Computed values

Compound & System & Functional & Remark & net per-cycle Ir growth at 100 °C [atoms/nm²] & net per-cycle Ir growth at 200 °C [atoms/nm²] & net per-cycle Ir growth at 300 °C [atoms/nm²] & net per-cycle Ir growth at 400 °C [atoms/nm²] \\
\hline
Ir-on-Ir(111) thermal ALD with a CpIr(ethylene)2 half-cycle followed by the HCOOH half-cycle & doses: 10 Pa for 2 s then 100 Pa for 10 s, with 5 s purges & a mean-field microkinetic model on rev-vdW-DF2 (worse than guessing on published processes) & this model missed its lab check; the model has no sink for the precursor's carbon, so any that stays limits growth; no growth of Ir, with solid C favoured; that may be false, as this functional puts deposition too far uphill & 0.00 & 0.00 & 0.00 & 0.00 \\